compound, system, functional, remark, barrier height measured from the adsorbed state [eV]
bare W(110) surface, "reaction Ta(NtBu)(NMe2)3 → Ta(NtBu)(NMe2)2* + NMe2* (Ta(NtBu)(NMe2)3 = (tert-butylimido)tris(dimethylamido)tantalum) at a full inhibitor layer of aniline (bound by aniline → C6H6N* + ½ H2; 2.7 per nm²), less one molecule per cell,, 1.48 nm² periodic slab model", optB88-vdW//r2SCAN+rVV10, not checked against measurements; its electronic state is in doubt, 1.13